Computed values

cuprite (Cu₂O), Ag interstitial defect (Agᵢ); r²SCAN; Bader charge of the Ag atom (defect charge +1) 0.19 e
greenockite (CdS), Ag interstitial defect (Agᵢ); r2SCAN+rVV10; Bader charge of the Ag atom (defect charge +1) 0.41 e